DFT results

- rhombohedral NaHNb2O6 [R3]: DFT-PBE crystal density 4.139 g cm⁻³, mean nearest-neighbor separation 1.783 Å, lattice parameter a 5.399 Å, c lattice constant 14.58 Å, H-site bond length averaged over the 6 nearest neighbours 2.135 Å
- orthorhombic CuSeO4 (copper(II) selenate) [Cmcm]: DFT-PBE crystal density 4.486 g cm⁻³, mean nearest-neighbor separation 1.722 Å, lattice parameter a 5.581 Å, length of lattice vector b 8.143 Å, c lattice constant 6.728 Å, Cu-site bond length averaged over the 6 nearest neighbours 2.123 Å
- hexagonal HgSnS2 [P-6m2]: rev-vdW-DF2 crystal density 5.221 g cm⁻³, mean nearest-neighbor separation 2.574 Å, lattice parameter a 4.126 Å, c lattice constant 16.54 Å, Hg-site bond length averaged over the 3 nearest neighbours 2.447 Å
- trigonal Hg4S3Te [P3m1]: DFT-PBEsol crystal density 7.701 g cm⁻³, mean nearest-neighbor separation 2.581 Å, lattice parameter a 4.266 Å, c lattice constant 14.04 Å, Hg-site bond length averaged over the 4 nearest neighbours 2.624 Å
- YSc2BN4 [I4/mmm]: DFT-r2SCAN crystal density 4.408 g cm⁻³, mean nearest-neighbor separation 1.873 Å, lattice parameter a 4.804 Å, c lattice constant 8.020 Å, B-site bond length averaged over the 6 nearest neighbours 2.108 Å
- cubic KBi2 [Fd-3m]: DFT-r2SCAN crystal density 6.991 g cm⁻³, mean nearest-neighbor separation 3.567 Å, lattice parameter a 9.541 Å, K-site bond length averaged over the 16 nearest neighbours 3.999 Å [experimental value: a = 9.52 Å (cF24)]
- rhombohedral Li2CdSnSi2 [R3m]: DFT-PBEsol crystal density 4.218 g cm⁻³, mean nearest-neighbor separation 2.605 Å, lattice parameter a 4.375 Å, c lattice constant 21.46 Å, Si-site bond length averaged over the 8 nearest neighbours 2.682 Å
- rhombohedral GaBAs2 [R3m]: DFT-PBE crystal density 5.123 g cm⁻³, mean nearest-neighbor separation 2.196 Å, lattice parameter a 3.729 Å, c lattice constant 18.60 Å, As-site bond distance averaged over the first neighbor shell 2.260 Å
- orthorhombic Ti2CrN3 [Immm]: DFT-PBEsol crystal density 5.838 g cm⁻³, mean nearest-neighbor separation 2.055 Å
- rhombohedral La5ScO9 [R3]: DFT-PBE crystal density 6.024 g cm⁻³, mean nearest-neighbor separation 2.275 Å, lattice parameter a 6.701 Å, c lattice constant 18.79 Å, Sc-site bond length averaged over the 4 nearest neighbours 2.025 Å
- orthorhombic Mg5ZnP2BiAs [Amm2]: DFT-PBEsol crystal density 3.777 g cm⁻³, mean nearest-neighbor separation 2.512 Å, lattice parameter a 6.478 Å, length of lattice vector b 8.543 Å, c lattice constant 8.464 Å, Mg-site bond distance averaged over the first neighbor shell 2.637 Å
- K2PtCl6-type rubidium hafnium chloride: DFT-PBE crystal density 3.275 g cm⁻³, mean nearest-neighbor separation 2.740 Å, lattice parameter a 10.45 Å, Hf-site bond length averaged over the 6 nearest neighbours 2.467 Å
- monoclinic RuIr2NiSi8 [Cm]: DFT-PBE crystal density 7.115 g cm⁻³, mean nearest-neighbor separation 2.400 Å, lattice parameter a 13.38 Å, length of lattice vector b 3.967 Å, c lattice constant 6.859 Å, angle β between the conventional lattice vectors a and c 99.61 deg
- monoclinic HfZrGe2O8 [P2]: DFT-PBE crystal density 5.958 g cm⁻³, mean nearest-neighbor separation 1.939 Å, lattice parameter a 5.483 Å, length of lattice vector b 5.507 Å, c lattice constant 5.693 Å, angle β between the conventional lattice vectors a and c 118.3 deg
- rhombohedral KO3I [R3m]: DFT-PBEsol crystal density 4.175 g cm⁻³, mean nearest-neighbor separation 2.054 Å, lattice parameter a 6.160 Å, c lattice constant 7.770 Å, O-site bond distance averaged over the first neighbor shell 1.839 Å [experimental value: KO3I (monoclinic): density = 3.89 g/cm³ (298 K)]
- PtAg3 [Pm-3m]: DFT-PBEsol (remark: doubtful) crystal density 13.39 g cm⁻³
- hexagonal Pt2Si (diplatinum silicide) [P6_3/mmc]: DFT-PBE crystal density 15.25 g cm⁻³, mean nearest-neighbor separation 2.516 Å, lattice parameter a 4.082 Å, c lattice constant 6.313 Å, Pt-site bond distance averaged over the first neighbor shell 2.789 Å [experimental value: Pt2Si (α, ZrH2 type, I4/mmm): density = 15.196 g/cm³ (at 34 at.% Si, X-ray density)]
- hexagonal YN (yttrium mononitride) [P6_3/mmc], relaxed from P63/mmc: DFT-PBE crystal density 4.955 g cm⁻³, mean nearest-neighbor separation 2.324 Å, lattice parameter a 4.026 Å, c lattice constant 4.915 Å, minimum pair distance r_min around Y sites 2.324 Å [experimental value: YN (Fm-3m): density = 5.9 g/cm³]
- tetragonal Hg (elemental mercury) [I4/mmm]: DFT-PBE (remark: doubtful) crystal density 11.62 g cm⁻³, mean nearest-neighbor separation 3.340 Å, lattice parameter a 3.897 Å [experimental value: Hg (rhombohedral, R-3m): density = 14.26 g/cm³]
- BaSrTi2O6 [Amm2]: DFT-PBE crystal density 5.388 g cm⁻³, mean nearest-neighbor separation 2.120 Å, lattice parameter a 7.620 Å, length of lattice vector b 3.111 Å, c lattice constant 10.84 Å, Ti-site bond length averaged over the 6 nearest neighbours 2.017 Å
- rock-salt cesium chloride: DFT-PBEsol crystal density 3.404 g cm⁻³, mean nearest-neighbor separation 3.450 Å, lattice parameter a 6.900 Å, Cs-site bond length averaged over the 6 nearest neighbours 3.450 Å [experimental value: density = 3.23 g/cm³ (halite type, high-temperature phase), a = 7.02 Å (rocksalt)]
- monoclinic InGaO3 [C2/m]: DFT-r2SCAN crystal density 6.701 g cm⁻³, mean nearest-neighbor separation 1.968 Å, lattice parameter a 11.22 Å, length of lattice vector b 3.140 Å, c lattice constant 6.756 Å, angle β between the conventional lattice vectors a and c 104.5 deg
- TiMo3S8 [P-6m2]: PBE+D3(BJ) crystal density 4.691 g cm⁻³, mean nearest-neighbor separation 2.403 Å, lattice parameter a 3.182 Å, c lattice constant 23.90 Å, Ti-site bond length averaged over the 6 nearest neighbours 2.396 Å
- rhombohedral Ru2O3 (ruthenium sesquioxide) [R-3c]: DFT-PBEsol crystal density 8.066 g cm⁻³, mean nearest-neighbor separation 2.009 Å, lattice parameter a 5.179 Å, c lattice constant 13.30 Å, Ru-site bond length averaged over the 6 nearest neighbours 2.045 Å